| formula | symmetry | case | theory | remark | result | observed |
|---|---|---|---|---|---|---|
| Pd7Sn4 | P3121 | - | DFT (r2SCAN) | - | net moment 0.0 μB/atom | - |
| CoDySi$_{2}$ | Cmcm, #63 | - | DFT (r2SCAN) | 4f moments left out | net moment 0.0 μB/atom | - |
| (10$\bar{1}$2)-oriented Ir$_{2}$MgBa$_{3}$O$_{9}$ surface | P6$_{3}$/mmc, #194 | - | DFT (r2SCAN) | - | surface energy 1.0 J/m2 | - |
| (102)-oriented Al$_{2}$Co$_{3}$Fe surface | P4/mmm, #123 | - | RPBE | - | work function 4.3 eV | - |
| Rb$_{2}$MoO$_{4}$ (dirubidium molybdate) | C2/m, #12 | (001) facet | DFT (r2SCAN) | - | surface energy 0.2 J/m2 | - |
| Mg2SnGeP4 | I-4 | Cr on Ge's site | r2SCAN, against HSE06's band edges | - | defect's donor level, below the conduction-band bottom 2.13 eV; defect's acceptor level, above the valence-band top 1.38 eV; defect's deepest level, from the nearer band edge 0.89 eV | - |
| (10$\bar{1}$0)-oriented AlFe$_{2}$Tm surface | P6$_{3}$/mmc, #194 | - | DFT (r2SCAN) | - | work function 3.5 eV | - |
| (102)-oriented IrYSi surface | Pnma, #62 | - | DFT (LDA) | - | surface energy 1.8 J/m2 | - |
| HfSn15H64 | P1 | - | rev-vdW-DF2 | - | volume 16 Å³/atom | - |
| SnCd$_{4}$Ag$_{7}$Ge$_{4}$S$_{16}$ | P1, #1 | - | r2SCANh | - | density 4.71 g/cm³; energy above competing phases 57 meV/atom | - |
| (001)-oriented chalcostibite copper antimony disulphide surface | - | - | DFT (r2SCAN) | - | ionization energy 4.4 eV | CuSbS2 (Pnma): ionisation energy = 4.98 eV (surface cleaned in vacuo, no thermal treatment, Sb- and S-rich surface, XPS) |
| thortveitite-type In2Ge2O7 | C2/m | - | hybrid DFT (HSE06) | - | calculated band gap 3.9 eV | band gap = 4.43 eV |
| AlZnPS | R3m, #160 | - | the study of doping limits (r2SCAN+rVV10, against HSE06's band edges) | - | n-type doping limit below the conduction-band bottom 0.76 eV; p-type doping limit above the valence-band top 0.71 eV | - |
| MgGeAs$_{2}$ (magnesium germanium diarsenide) | I$\bar{4}$2d, #122 | (100) facet | r2SCAN+rVV10 | - | surface energy 0.9 J/m2 | - |
| BaMgP$_{2}$O$_{7}$ (barium magnesium diphosphate) | P2$_{1}$/c, #14 | (100) facet | DFT (r2SCAN) | - | surface energy 0.7 J/m2 | - |
| Sr8PtSi2O14 | C2 | - | DFT (r2SCAN) | - | energy of formation -2.9 eV/atom | - |